tetragonal La4 Li1 Te5 in I4, no. 79, (001) surface plane by r2SCAN -> adsorption energy of whole H2 in r2SCAN -0.13 eV
tetragonal Bi1 Lu2 O2 in I4/mmm, no. 139, (103) surface plane by r2SCAN -> adsorption energy of whole H2 in r2SCAN -0.12 eV
monoclinic O12 Rh1 Sc7 in C2/c, no. 15, (111) surface plane by r2SCAN -> adsorption energy of whole H2 in r2SCAN -0.70 eV
X2-yttrium oxyorthosilicate in C2/c, no. 15, (10-1) surface plane by r2SCAN -> adsorption energy of whole H2 in r2SCAN -0.15 eV
orthorhombic Ga1 In1 Ni1 Yb1 in Pnma, no. 62, (001) surface plane by r2SCAN -> adsorption energy of whole H2 in r2SCAN -0.12 eV
hexagonal Ge2 Pd6 Te1 in P-62m, no. 189, (10-11) surface plane by r2SCAN -> adsorption energy of whole H2 in r2SCAN -0.29 eV
Ni5Ge2Bi in P63/mmc, (0001) surface by r2SCAN -> adsorption energy of whole H2 in r2SCAN -0.64 eV
tetragonal Ba1 Cu1 F1 Se1 in P4/nmm, no. 129, (102) surface plane by r2SCAN -> adsorption energy of whole H2 in r2SCAN -0.09 eV
Cd2Cr3IrS8 in C2/m, (010) surface by r2SCAN -> adsorption energy of whole H2 in r2SCAN -0.57 eV
orthorhombic Ge1 Mg3 O20 Ta6 in Cmm2, no. 35, (100) surface plane by r2SCAN -> adsorption energy of whole H2 in r2SCAN -0.24 eV
triclinic Ca2 O8 Zr3 in P-1, no. 2, (02-1) surface plane by r2SCAN -> adsorption energy of whole H2 in r2SCAN -0.14 eV
tetragonal Fe2 Mn1 Nb1 Sn8 in P422, no. 89, (110) surface plane by r2SCAN -> adsorption energy of whole H2 in r2SCAN -0.31 eV
trigonal Ba21 F12 O1 S8 Se6 in P-31m, no. 162, (2-1-14) surface plane by r2SCAN -> adsorption energy of whole H2 in r2SCAN -0.14 eV
hexagonal K2 Nb6 P3 S6 in P-62m, no. 189, (0001) surface plane by r2SCAN -> adsorption energy of whole H2 in r2SCAN -0.08 eV
rhombohedral Bi2 K6 O1 in R-3, no. 148, (11-20) surface plane by r2SCAN -> adsorption energy of whole H2 in r2SCAN -0.06 eV
rhombohedral Bi8 S3 in R-3m, no. 166, (01-111) surface plane by r2SCAN -> adsorption energy of whole H2 in r2SCAN -0.06 eV
hexagonal Cs1 Te3 W3 in P63/m, no. 176, (10-10) surface plane by r2SCAN -> adsorption energy of whole H2 in r2SCAN -0.07 eV
trigonal Ge3 O8 Si1 in P3221, no. 154, (10-10) surface plane by r2SCAN -> adsorption energy of whole H2 in r2SCAN -0.07 eV
monoclinic In1 K3 O3 in C2/m, no. 12, (11-1) surface plane by r2SCAN -> adsorption energy of whole H2 in r2SCAN -0.14 eV
majindeite (Mg2Mo3O8), (11-20) surface plane by r2SCAN -> adsorption energy of whole H2 in r2SCAN -0.16 eV
monoclinic Ag3 Cr1 F6 in P21/c, no. 14, (011) surface plane by r2SCAN -> adsorption energy of whole H2 in r2SCAN -0.42 eV
trigonal Al1 Ga1 Mo1 in P3212, no. 153, (0001) surface plane by r2SCAN -> adsorption energy of whole H2 in r2SCAN -0.47 eV
tetragonal Al4 Br4 La5 in I4/mcm, no. 140, (001) surface plane by r2SCAN -> adsorption energy of whole H2 in r2SCAN -0.09 eV
orthorhombic Ba3 O1 Te2 in Pnma, no. 62, (001) surface plane by r2SCAN -> adsorption energy of whole H2 in r2SCAN -0.08 eV